Calculated properties

According to DD-r²SCAN, Cd on Al's site in α-Al2O3 (space group R-3c) (in its lowest form at each charge) (remark: not checked against measurements) has a lowest principal value of the elastic dipole (positive if it expands the crystal) (charge -1, Fermi level at the valence band top) of 11.1 eV, a middle principal value of the elastic dipole (positive if it expands the crystal) (charge -1, Fermi level at the valence band top) of 26.4 eV and a highest principal value of the elastic dipole (positive if it expands the crystal) (charge -1, Fermi level at the valence band top) of 26.4 eV.
At the DD-r²SCAN level, a vacancy of O in monoclinic HfO2 (space group P21/c) (in its lowest form at each charge) (remark: not checked against measurements) shows a lowest principal value of the elastic dipole (positive if it expands the crystal) (charge +2, Fermi level at the valence band top) of -6.0 eV, a middle principal value of the elastic dipole (positive if it expands the crystal) (charge +2, Fermi level at the valence band top) of 1.9 eV and a highest principal value of the elastic dipole (positive if it expands the crystal) (charge +2, Fermi level at the valence band top) of 5.2 eV.
At the DD-r²SCAN level, Ga on Si's site next to Ga on Si's site in diamond cubic Si (space group Fd-3m) (in its lowest form at each charge) shows a lowest principal value of the elastic dipole (positive if it expands the crystal) (charge -1, Fermi level at the valence band top) of -0.8 eV, a middle principal value of the elastic dipole (positive if it expands the crystal) (charge -1, Fermi level at the valence band top) of 6.4 eV and a highest principal value of the elastic dipole (positive if it expands the crystal) (charge -1, Fermi level at the valence band top) of 6.4 eV.
According to hybrid DFT (HSE06), a S-for-C substitution in 4H-carborundum (minimum-energy configuration at every charge state) (remark: not checked against measurements) has a lowest principal value of the elastic dipole (positive if it expands the crystal) (charge 0) of 14.0 eV, a middle principal value of the elastic dipole (positive if it expands the crystal) (charge 0) of 14.8 eV and a highest principal value of the elastic dipole (positive if it expands the crystal) (charge 0) of 19.6 eV.
According to DFT-PBEsol, the Co–vacancy pair (V_Rh–Co_Rh) in Rh (elemental rhodium) (lowest-energy structure on the migration pathway) (remark: this method missed its lab check) has a lowest principal value of the elastic dipole (positive if it expands the crystal) of -13.9 eV, a middle principal value of the elastic dipole (positive if it expands the crystal) of -13.4 eV and a highest principal value of the elastic dipole (positive if it expands the crystal) of -12.2 eV.
According to DFT (r2SCAN), the Mn interstitial in monoclinic zirconium(IV) oxide (space group P21/c) (lowest-energy structure on the migration pathway) (remark: a rival form or path lies close; the supercell may bias an open shell's anisotropy; not checked against measurements) has a lowest principal value of the elastic dipole (positive if it expands the crystal) (charge +3, Fermi level at the valence band top) of -0.1 eV, a middle principal value of the elastic dipole (positive if it expands the crystal) (charge +3, Fermi level at the valence band top) of 11.7 eV and a highest principal value of the elastic dipole (positive if it expands the crystal) (charge +3, Fermi level at the valence band top) of 18.2 eV.
At the hybrid DFT (HSE06) level, the F interstitial in bixbyite diindium trioxide (lowest-energy structure on the migration pathway) (remark: not checked against measurements) shows a lowest principal value of the elastic dipole (positive if it expands the crystal) (charge -1, Fermi level at the valence band top) of 4.5 eV, a middle principal value of the elastic dipole (positive if it expands the crystal) (charge -1, Fermi level at the valence band top) of 8.7 eV and a highest principal value of the elastic dipole (positive if it expands the crystal) (charge -1, Fermi level at the valence band top) of 8.7 eV.
According to DFT-PBEsol, interstitial Mn in β-Si3N4 (space group P63/m) (in the lowest form on its migration path) (remark: the supercell may bias an open shell's anisotropy; not checked against measurements) has a lowest principal value of the elastic dipole (positive if it expands the crystal) (charge 0) of -0.6 eV, a middle principal value of the elastic dipole (positive if it expands the crystal) (charge 0) of -0.6 eV and a highest principal value of the elastic dipole (positive if it expands the crystal) (charge 0) of 12.2 eV.
At the DFT (r2SCAN) level, a vacancy of O next to interstitial H in α-quartz SiO2 (space group P3221) (in its lowest form at each charge) (remark: not checked against measurements) shows a lowest principal value of the elastic dipole (positive if it expands the crystal) (charge -1, Fermi level at the valence band top) of -3.7 eV, a middle principal value of the elastic dipole (positive if it expands the crystal) (charge -1, Fermi level at the valence band top) of -2.2 eV and a highest principal value of the elastic dipole (positive if it expands the crystal) (charge -1, Fermi level at the valence band top) of 4.4 eV.
At the DFT (r2SCAN) level, the H–vacancy complex (H_i–V_As) in AlAs (aluminium arsenide) (minimum-energy configuration at every charge state) (remark: not checked against measurements) shows a lowest principal value of the elastic dipole (positive if it expands the crystal) (charge 0) of -12.8 eV, a middle principal value of the elastic dipole (positive if it expands the crystal) (charge 0) of -11.0 eV and a highest principal value of the elastic dipole (positive if it expands the crystal) (charge 0) of 0.3 eV.
According to DD-r²SCAN, the Li–C complex (Li_i–C_O) in monoclinic gallium sesquioxide (minimum-energy configuration at every charge state) (remark: not checked against measurements) has a lowest principal value of the elastic dipole (positive if it expands the crystal) (charge -1, Fermi level at the valence band top) of 12.1 eV, a middle principal value of the elastic dipole (positive if it expands the crystal) (charge -1, Fermi level at the valence band top) of 14.1 eV and a highest principal value of the elastic dipole (positive if it expands the crystal) (charge -1, Fermi level at the valence band top) of 23.5 eV.
According to DFT (r2SCAN), O on N's site next to a vacancy of N in wurtzite AlN (space group P63mc) (in its lowest form at each charge) (remark: not checked against measurements) has a lowest principal value of the elastic dipole (positive if it expands the crystal) (charge -1, Fermi level at the valence band top) of -2.1 eV, a middle principal value of the elastic dipole (positive if it expands the crystal) (charge -1, Fermi level at the valence band top) of 4.3 eV and a highest principal value of the elastic dipole (positive if it expands the crystal) (charge -1, Fermi level at the valence band top) of 4.4 eV.
According to hybrid DFT (HSE06), the H interstitial in c-boron nitride (minimum-energy configuration at every charge state) (remark: not checked against measurements) has a lowest principal value of the elastic dipole (positive if it expands the crystal) (charge 0) of 4.3 eV, a middle principal value of the elastic dipole (positive if it expands the crystal) (charge 0) of 4.3 eV and a highest principal value of the elastic dipole (positive if it expands the crystal) (charge 0) of 29.8 eV.
According to DD-r²SCAN, the Si–vacancy pair (V_C–Si_C) in diamond (carbon) (minimum-energy configuration at every charge state) has a lowest principal value of the elastic dipole (positive if it expands the crystal) (charge 0) of -18.1 eV, a middle principal value of the elastic dipole (positive if it expands the crystal) (charge 0) of 23.9 eV and a highest principal value of the elastic dipole (positive if it expands the crystal) (charge 0) of 23.9 eV.
According to DFT (r2SCAN), the O–Al complex (O_i–Al_La) in hexagonal lanthanum sesquioxide (minimum-energy configuration at every charge state) (remark: the supercell may bias an open shell's anisotropy; not checked against measurements) has a lowest principal value of the elastic dipole (positive if it expands the crystal) (charge +1, Fermi level at the valence band top) of -11.2 eV, a middle principal value of the elastic dipole (positive if it expands the crystal) (charge +1, Fermi level at the valence band top) of -4.6 eV and a highest principal value of the elastic dipole (positive if it expands the crystal) (charge +1, Fermi level at the valence band top) of 5.9 eV.
At the DFT (r2SCAN) level, the H interstitial in ordered Hf0.5Zr0.5O2 (space group Pc) (alloy with ordered site occupancies, in the most stable geometry found along its diffusion pathway) (remark: a rival form or path lies close; not checked against measurements) shows a lowest principal value of the elastic dipole (positive if it expands the crystal) (charge +1, Fermi level at the valence band top) of -1.8 eV, a middle principal value of the elastic dipole (positive if it expands the crystal) (charge +1, Fermi level at the valence band top) of 3.1 eV and a highest principal value of the elastic dipole (positive if it expands the crystal) (charge +1, Fermi level at the valence band top) of 5.3 eV.
At the RPBE level, an Al-site vacancy in L12 scandium trialuminide (remark: not checked against measurements) shows a lowest principal value of the elastic dipole (positive if it expands the crystal) of -1.2 eV, a middle principal value of the elastic dipole (positive if it expands the crystal) of -1.2 eV and a highest principal value of the elastic dipole (positive if it expands the crystal) of 0.5 eV.
According to DFT-PBEsol, the Li interstitial in sinoite (disilicon dinitride oxide) (lowest-energy structure on the migration pathway) (remark: not checked against measurements) has a lowest principal value of the elastic dipole (positive if it expands the crystal) (charge +1, Fermi level at the valence band top) of -7.0 eV, a middle principal value of the elastic dipole (positive if it expands the crystal) (charge +1, Fermi level at the valence band top) of -6.7 eV and a highest principal value of the elastic dipole (positive if it expands the crystal) (charge +1, Fermi level at the valence band top) of -5.8 eV.
At the DFT (r2SCAN) level, a substitutional Cr atom in Ru (elemental ruthenium) (remark: the same calculation in PBEsol missed its lab check) shows a lowest principal value of the elastic dipole (positive if it expands the crystal) of -2.1 eV, a middle principal value of the elastic dipole (positive if it expands the crystal) of -2.1 eV and a highest principal value of the elastic dipole (positive if it expands the crystal) of -1.2 eV.
At the DFT (r2SCAN) level, interstitial H in CaF2 (space group Fm-3m) (in its lowest form at each charge) (remark: not checked against measurements) shows a lowest principal value of the elastic dipole (positive if it expands the crystal) (charge +1, Fermi level at the valence band top) of 1.1 eV, a middle principal value of the elastic dipole (positive if it expands the crystal) (charge +1, Fermi level at the valence band top) of 2.0 eV and a highest principal value of the elastic dipole (positive if it expands the crystal) (charge +1, Fermi level at the valence band top) of 7.6 eV.
At the DD-r²SCAN level, As on N's site next to As on N's site in wurtzite GaN (space group P63mc) (in its lowest form at each charge) (remark: not checked against measurements) shows a lowest principal value of the elastic dipole (positive if it expands the crystal) (charge +1, Fermi level at the valence band top) of 33.8 eV, a middle principal value of the elastic dipole (positive if it expands the crystal) (charge +1, Fermi level at the valence band top) of 47.0 eV and a highest principal value of the elastic dipole (positive if it expands the crystal) (charge +1, Fermi level at the valence band top) of 47.7 eV.
At the hybrid DFT (HSE06) level, the vacancy–As complex (V_O–As_Ge) in rutile germanium(IV) oxide (minimum-energy configuration at every charge state) (remark: not checked against measurements) shows a lowest principal value of the elastic dipole (positive if it expands the crystal) (charge -1, Fermi level at the valence band top) of 8.6 eV, a middle principal value of the elastic dipole (positive if it expands the crystal) (charge -1, Fermi level at the valence band top) of 10.5 eV and a highest principal value of the elastic dipole (positive if it expands the crystal) (charge -1, Fermi level at the valence band top) of 12.0 eV.
According to DFT (r2SCAN), Ti on Ga's site next to a vacancy of Ga in zinc-blende GaAs (space group F-43m) (in the lowest form on its migration path) (remark: a rival form or path lies close; this method missed its lab check) has a lowest principal value of the elastic dipole (positive if it expands the crystal) (charge -2, Fermi level at the valence band top) of -5.7 eV, a middle principal value of the elastic dipole (positive if it expands the crystal) (charge -2, Fermi level at the valence band top) of -4.0 eV and a highest principal value of the elastic dipole (positive if it expands the crystal) (charge -2, Fermi level at the valence band top) of -3.1 eV.